Compound  Case  Method  Remark  Result
isolated B⁰–Sc⁰ atom pair  lowest electronic state found, head-on collision, by centre-of-mass energy  scalar-relativistic Hartree-Fock  not checked against measurements  distance of closest approach (at 1000 eV) 0.3051 Å; distance of closest approach (at 3000 eV) 0.1795 Å
one Mo atom on free-standing pristine monolayer 1H-WS2  -  RPBE on r²SCAN+rVV10 geometries  the same calculation in r2SCAN+rVV10 missed its lab check  energy relative to the free atom (at the transition state for passing through) 2.92 eV